Simulation summary

formula	case	functional	remark	result
WCl5/α-cristobalite SiO2(101) with 4.9 Si–CH3 nm⁻²	adsorbed as the whole molecule, 0.61 per square nanometre	r²SCAN+rVV10	at best metastable, as a reacted form is lower in r2SCAN+rVV10	E_def(surface) 0.06 eV; deformation energy of the adsorbate 0.01 eV; adsorbate-slab interaction energy, excluding deformation energies -0.45 eV; adsorption energy contribution from nonlocal vdW correlation -0.36 eV; ΔZPE of adsorption 0.02 eV; maximum adsorbate vibrational wavenumber (harmonic approximation) 439 cm-1
aniline adsorbed on bare amorphous Al2O3	adsorbed as the whole molecule, 0.90 per square nanometre	r²SCAN+rVV10	one small patch, and a learned potential made the glass	E_def(surface) 0.30 eV; deformation energy of the adsorbate 0.07 eV; adsorbate-slab interaction energy, excluding deformation energies -2.17 eV; adsorption energy contribution from nonlocal vdW correlation -0.38 eV
SiH2(NEt2)2 adsorbed on Ge(100)-(2×1), with one OH and one H on each dimer, and every OH on the same side of the row	adsorbed as the whole molecule, 0.39 per square nanometre	r²SCAN+rVV10	at best metastable, as a reacted form is lower in r2SCAN+rVV10	E_def(surface) 0.13 eV; deformation energy of the adsorbate 0.07 eV; adsorbate-slab interaction energy, excluding deformation energies -1.05 eV; adsorption energy contribution from nonlocal vdW correlation -0.53 eV
ZrCl4 on θ = 0.25 ML O (fcc hollows, 2×2) on Pt(111)	adsorbed as the whole molecule, 0.94 per square nanometre	r²SCAN+rVV10	a bond of the surface opens	E_def(surface) 2.47 eV; deformation energy of the adsorbate 2.24 eV; adsorbate-slab interaction energy, excluding deformation energies -6.89 eV; adsorption energy contribution from nonlocal vdW correlation -0.78 eV; ΔZPE of adsorption 0.03 eV; maximum adsorbate vibrational wavenumber (harmonic approximation) 705 cm-1
B2H6 adsorbed on hydroxylated bixbyite In2O3(111), with 3.4 bridging OH per nm²	coverage 0.56 per nm², intact	r²SCAN+rVV10	at best metastable, as a reacted form is lower in r2SCAN+rVV10	E_def(surface) 0.02 eV; deformation energy of the adsorbate 0.01 eV; adsorbate-slab interaction energy, excluding deformation energies -0.52 eV; adsorption energy contribution from nonlocal vdW correlation -0.23 eV
bare m-HfO2(001) with adsorbed Si2H6	adsorbed as the whole molecule, 0.95 per square nanometre	r²SCAN+rVV10	the surface is metastable, as it has a lower form; at best metastable, as a reacted form is lower in r2SCAN+rVV10; a bond of the surface opens	E_def(surface) 1.37 eV; deformation energy of the adsorbate 1.86 eV; adsorbate-slab interaction energy, excluding deformation energies -4.93 eV; adsorption energy contribution from nonlocal vdW correlation -0.35 eV
aniline adsorbed on Si(111), with one F on each top Si atom	adsorbed as the whole molecule, 0.87 per square nanometre	r²SCAN+rVV10	the gap nearly closes, so it's sensitive to the cell and method; an idealized termination	E_def(surface) 0.09 eV; deformation energy of the adsorbate 0.00 eV; adsorbate-slab interaction energy, excluding deformation energies -0.48 eV; adsorption energy contribution from nonlocal vdW correlation -0.28 eV
hexafluorobutadiene adsorbed on Si0.5Ge0.5(100), with OH on each dimer's Si and H on its Ge, on alternate sides of the row	adsorbed as the whole molecule, 0.82 per square nanometre	r²SCAN+rVV10	one random arrangement of the alloy; at best metastable, as a reacted form is lower in r2SCAN+rVV10	E_def(surface) 0.01 eV; deformation energy of the adsorbate 0.01 eV; adsorbate-slab interaction energy, excluding deformation energies -0.52 eV; adsorption energy contribution from nonlocal vdW correlation -0.26 eV